DFT results

formula; system; method; remark; EB(Mg 2p3/2) (adsorbate-free surface E_vac = 0, calibrated to one experimental line) [eV]
MgO(100) (clean surface); "surface Mg atom (bonded to 5 O, and to Si of the adsorbate; 0.1 Å above the adsorbate-free surface's top heavy atom) beside the adsorbed product of the step Si2Cl6 → SiCl3* + SiCl3* (SiCl3 = trichlorosilyl), coverage 0.71 per nm²"; PBEsol ΔSCF on r2SCAN+rVV10 geometries; "its lab check passed, but had no case like this; its calibration, in a metal, may not carry over; the product may have lower forms"; 53.58